Zr5Ga3 (I4/mcm, No. 140), (101)-oriented surface
functional: r2SCAN meta-GGA
work function: 3.70 eV

TiTe3 (titanium tritelluride) (P21/m, No. 11), (100)-oriented surface
functional: r²SCAN+D4
work function: 4.54 eV

HfZr2C2 (C2/c), (131) surface
functional: r2SCAN meta-GGA
work function: 3.50 eV

Ta4GaB (P4/mcc), (101) surface
functional: r2SCAN meta-GGA
work function: 3.85 eV

ScTeSe4 (C2/m, No. 12), (110)-oriented surface
functional: r²SCAN+rVV10
work function: 4.93 eV

ThRuSi3 (I4mm, No. 107), (110)-oriented surface
functional: r2SCAN meta-GGA
work function: 4.11 eV

MnCo5Ga4 (R-3m, No. 166), (10-11)-oriented surface
functional: r2SCAN meta-GGA
work function: 4.53 eV

Ag7CdCr8Hf8S32 (Fmm2), (110) surface
functional: r2SCAN meta-GGA
work function: 4.65 eV